Simulation summary

[r2SCAN+D3(BJ)-ATM+SOC] Mg6In2N (111) (Fm-3m), film 20.4 angstroms in thickness: DOS near E_F (about ±0.2 eV) = 0.394 states/eV per atom
[optB86b-vdW] HfWPd2Si2 (Pmn21): DOS near E_F (about ±0.4 eV) = 0.496 states/eV per atom
[HSE06] Fe2HfF8 (110) (I-42m), film 10.4 angstroms in thickness: net spin moment = 0.7 μB per atom
[r2SCAN] Ba2MgPd4In3 (C222), Rb substituting for Ba, 1 in 6: ΔE_sub = 1.6 eV
[HSE06] β-molybdenum digermanide (I4/mmm), substitutional Sc impurity at the Ge site, 1/18 substitution: ΔE_sub = -0.2 eV
[r2SCAN] L21 TiCo2Al, substitutional Ta impurity at the Co site, 1/16 substitution (remark: doubtful): DOS near E_F (about ±0.4 eV) = 0.349 states/eV per atom, spin polarisation in the vicinity of the Fermi level = 57.17 %, M_tot per cell = 10 μ_B, max. atomic spin moment m_s = 1.101 μ_B
[HSE06] LaRh3Ga2 (P6/mmm), Hg substituting for Ga, 5.56% Hg (remark: doubtful): DOS near E_F (about ±0.4 eV) = 0.376 states/eV per atom
[r2SCAN] TiCu2Al (Fm-3m), Ag substituting for Cu, 1 in 16: a-axis length = 6.010 angstrom, average distance from the impurity site to the 8 nearest atoms = 2.674 angstrom, change in average atomic volume = 1.488 %
[EV93] ordered Hg0.2Zn0.8S0.2Te0.8 (R3m): harmonic mean of the directional hole effective masses = 0.213 mₑ
[PBEsol] Ba3In2Bi4, (010)-oriented slab, approximately 7 Å thick, indexed in the ordered unit cell, with Ga on the outermost In sites: calculated bandgap = 0.3 eV
[MACE-MPA-0+D3(BJ) (machine-learned potential)] Sb2Se2S (Cm): atomic volume = 25 Å³ per atom
[LAK] SnSi6C7 (R3): E_form = -0.1 eV atom⁻¹